When an ordered monolayer of the amine C10H6F17N (R-NH2 → RNH2*, R = 1H,1H,2H,2H-perfluorodecyl) on bare m-HfO2(001) surface (1-molecule cell, 1.9 molecules/nm²) is calculated with rev-vdW-DF2 (remark: this kind of calculation missed its lab check; such tilts were far too large), the chain tilt angle from the surface normal is 64 degrees. When an O atom (bonded to 3 In and 1 Ga; 2.98 Å from the defect) at an O vacancy holding one H (charge +1; as H on metal; the missing O was bonded to 1 In and 2 Ga; nearest metals Ga at 1.7 Å, In at 2.2 Å, Ga at 2.4 Å, Ga at 2.7 Å and Ga at 3.5 Å) in amorphous oxide of In and Ga in the atomic ratio 3:1 is calculated with r²SCAN (remark: not checked against measurements; a learned potential made the glass; without the cell's charged background, about 0.2 eV higher per unit of positive charge; with the core hole its sign may differ), the initial-state O 1s core-level shift (CLS) from the mean O binding energy in the defect-free film is 0.30 eV and the initial-state O 1s core-level binding energy shift relative to the same atom in the defect-free structure is 0.08 eV. When gaseous BiH2(tBu) is calculated with PBE0-D3(BJ), the interatomic distance between the central bismuth atom and the hydrogen atom of the ligand is 1.791 Å, the interatomic distance between the central bismuth atom and the carbon atom of the ligand is 2.294 Å, the IAO atomic charge at the Bi centre is 0.38 e and the QTAIM atomic charge q(Bi) at the central atom is 0.83 e. When a surface Ir atom (bonded to H and 9 Ir; level with the adsorbate-free surface's top heavy atom) beside reacted HCHO (split into CHO (on Ir) and H (on Ir)) on clean (111) surface of iridium (adsorption density 0.98 nm⁻²) is calculated with PBEsol ΔSCF on r2SCAN+rVV10 geometries (remark: other products may be lower), the Ir 4f7/2 core-level binding energy relative to E_F (calibrated against one experimental peak) is 60.52 eV and the E_B(Ir 4f7/2) − E_B(substrate Ir 4f7/2) is -0.29 eV.